Computed values

We ran r2SCAN+rVV10 on rutile TiO2 with 1 Gd for Ti and 1 F for O in 16 formula units (lowest arrangement found, stress-free, space group Cm, the ideal rutile cell's axes a ≤ b) (remark: not checked against measurements; the rutile cell can't hold a distortion that may lower it; undoped rutile TiO2 comes out much too soft; includes local shifts around the defects) and found that its average polar displacement of Ti along a is 0.033 Å, its avg. Ti polar shift ∥ b is 0.018 Å and its mean Ti polar displacement along the c axis is 0.000 Å.
When O-site F paired with Zr-site Ti in monoclinic ZrO$_2$ in P2$_1$/c (charge -1, spin 1, on the O site with 3 Zr at a mean 2.09 Å, about C1 symmetry, nucleus: Zr with 7 O at 2.09 to 2.27 Å, 3.28 Å from the atom with the most spin) is calculated with HSE06 (remark: not checked against measurements), the quadrupolar coupling constant of ⁹¹Zr is 14.5 MHz and the asymmetry parameter η is 0.72.
When an O atom (bonded to 2 Ga and 1 Zn; 2.48 Å from the defect) at an O vacancy holding one H (charge -1; as H on metal; the missing O was bonded to 2 Ga and 2 Zn; nearest metals Ga at 1.8 Å, Zn at 2.1 Å, Zn at 2.1 Å, Ga at 2.4 Å and Ga at 3.3 Å) in amorphous Ga-Zn oxide (Ga:Zn = 2:1) is calculated with LAK on r2SCAN geometries (remark: such values missed their lab check; a learned potential made the glass; metals trap two of the electrons; includes a lasting rearrangement of the glass), the ¹⁷O QCC (C_Q) is 5.05 MHz.
We ran HSE06 on N_O with added H near the a-Al$_2$O$_3$/a-InGaZnO$_4$ interface (6.5 Å into the amorphous InGaZnO4 from interface 1) (remark: one site in one model; the passivant doesn't stay bonded at the defect; not checked against measurements) and found that its binding energy of H relative to a free H atom (positive if bound), charge state 0 before and after binding is 4.26 eV and its binding energy with respect to atomic H (positive = exothermic binding) at E$_F$ = E$_C$ of amorphous InGaZnO$_4$ is 3.12 eV.
We ran PBE0-D3(BJ)/SMD//B3LYP-D4 with no outer waters on the addition of one C$_2$H$_4$NO$_2$⁻ ligand to [Fe(C$_2$H$_4$NO$_2$)(H$_2$O)$_4$]⁺ in water to form neutral [Fe(C$_2$H$_4$NO$_2$)$_2$(H$_2$O)$_2$] with loss of 2 H$_2$O (ligand, in any protonation state: glycinate) (remark: the same calculation in ωB97M-V/SMD missed its lab check; the method's mean absolute error on like measurements is 10.0 log units) and found that its base-10 logarithm of the binding constant K at 25 °C is 10.2.
We ran rev-vdW-DF2 on the band of the C-C stretch of CH bonded to two C and Hf (the lower in wavenumber of 2 such; one mode per cell) at the reacting site after the step O-Hf(C5H5)(NMe2)(OH)* + H2O → O-Hf(C5H5)(OH)2* + HNMe2 (earlier: HfCp(NMe2)3 binds at O-H and loses NMe2 as HNMe2, then H2O replaces the grafted group's NMe2 with OH, releasing HNMe2) on hydroxylated (101) face of α-cristobalite SiO$_2$ with 4.9 OH nm⁻² present as single silanols (1.6 nm² cell) (remark: not checked against measurements; the product may have lower forms) and found that its infrared band strength per cell for out-of-plane polarisation is 0.2 km/mol.
When Ti on Hf's site next to Zr on Hf's site in monoclinic HfO2 in P21/c (charge +1, spin 1/2, about C1 symmetry, nucleus: O with 1 Ti at 1.88 Å and 2 Hf at 2.16 to 2.21 Å, 2.59 Å from the atom with the most spin) is calculated with HSE06, the ¹⁷O hyperfine coupling (A$_{xx}$ + A$_{yy}$ + A$_{zz}$)/3 is -15.0 MHz, the A$_{dip}$(¹⁷O) (A∥ = A$_{iso}$ + 2A_dip) is -15.0 MHz, the eQV_zz/h at the ¹⁷O nucleus is -2.06 MHz, the asymmetry parameter η is 0.81, the integrated spin magnetization in the atom's Voronoi volume is 0.089 electrons and the PAW-sphere s spin population of the atom is 0.003 electrons.
When the In(CH$_3$)F$_2$···Ga(CH$_3$)$_2$F product complex formed by gas-phase ligand exchange between InF$_3$ and Ga(CH$_3$)$_3$ (singlet) is calculated with ωB97X-D3(BJ), the gallium–fluorine distance for the bond that the reaction forms is 1.97 Å and the Mayer bond order (MBO) of the Ga–F bond created during the reaction is 0.46.
We ran r2SCAN-D4//ωB97X-D3(BJ) on the reactant complex of the gas-phase protolysis Al(CH3CH(CH3)O)(CH3)F + HF → Al(CH3CH(CH3)O)F2 + CH4 (singlet) (remark: not checked against measurements) and found that its enthalpy relative to the separated reactants at 298 K is -50.8 kJ mol⁻¹.
We ran r2SCAN with semicore states on an O atom (bonded to 1 In and 2 Ga at 1.81 to 2.05 Å) in amorphous In-Ga oxide (In:Ga = 1:5) (defect-free, quenched sample 4) (remark: such values missed their lab check; a learned potential made the glass) and found that its ¹⁷O QCC (C_Q) is 6.07 MHz.
We ran PBEsol on HSE06 geometries on Ga-site Fe paired with Ga-site Si in monoclinic Ga$_2$O$_3$ (charge +1, spin 5/2, on the Ga site with 4 O at a mean 1.84 Å and the Ga site with 6 O at a mean 2.00 Å, about Cs symmetry, nucleus: O with 1 Si at 1.65 Å and 1 Fe at 2.10 Å, 2.1 Å from the atom with the most spin) and found that its ¹⁷O hyperfine coupling (A$_{xx}$ + A$_{yy}$ + A$_{zz}$)/3 is -9.90 MHz, its A$_{dip}$(¹⁷O) (A∥ = A$_{iso}$ + 2A_dip) is -2.50 MHz, its eQV_zz/h at the ¹⁷O nucleus is -3.19 MHz and its integrated spin magnetization in the atom's Voronoi volume is 0.080 electrons.
When O-site N in hafnon (HfSiO$_4$) (net spin 1 μB at charge 0 and 0 μB at charge -1) is calculated with r²SCAN (remark: such barriers missed their lab check, and real ones can be far lower), the height of the crossing point above the initial-state minimum in the configuration coordinate diagram, electron capture at q = 0 is 2.12 eV, the Marcus activation energy for electron capture by the defect in charge state 0 is 1.98 eV and the non-radiative hole-capture barrier by Marcus theory, starting from charge state -1 is 0.09 eV.